Computed values

r²SCAN+rVV10 gives the band of the O-H stretch of OH bonded to Si (one mode per cell) at the reacting site after the step O-HfI3* + H2O → O-HfI2(OH)* + HI (earlier: HfI4 binds at O-H and loses I as HI) on α-cristobalite SiO2(101) with 4.9 single silanols per nm² (1.6 nm² cell) (remark: the product may have lower forms) an average bond length for the stretching mode of 0.962 angstrom and an axial component of the bond's Cartesian interatomic force constant of 50.0 eV/Å².
r2SCAN predicts that an iridium dopant on a bismuth site in Aurivillius-phase SrBi2Ta2O9 (Cmc2_1) (remark: the spin is unsure) has a number of unpaired electrons (q = +6) of 0.0, a number of unpaired electrons (q = +2) of 2, a number of unpaired electrons (q = +1) of 1, a number of unpaired electrons (q = 0) of 0.0, a number of unpaired electrons (q = -1) of 1 and a number of unpaired electrons (q = -2) of 0.0.
rev-vdW-DF2 predicts that the band of the bend of NH bonded to C and Si (the lower in wavenumber of 2 such; one mode per cell) at the reacting site before the step O-SiH2(NHtBu)* + H2O → O-SiH2(OH)* + tBuNH2 (earlier: SiH2(NHtBu)2 binds at O-H and loses NHtBu as tBuNH2) on amorphous InGaZnO4 with 6.9 OH/nm² (1.2 nm² cell) (remark: such values missed their lab check in r2SCAN+rVV10; one small patch, and a learned potential made the glass) has a vibrational frequency in the harmonic approximation of 859 cm⁻¹.
PBEsol gives the band of the antisymmetric N-H stretch of NH2 bonded to Si (one mode per cell) at the reacting site after the step N-H* + Hf(NMe2)4 → N-Hf(NMe2)3* + HNMe2 on (0001)-oriented β-Si3N4 with 6.0 NH2 and 6.0 NH surface species per nm² (1.5 nm² cell) (remark: not checked against measurements; the product may have lower forms) an infrared band strength per cell for out-of-plane polarisation of 0.3 km/mol.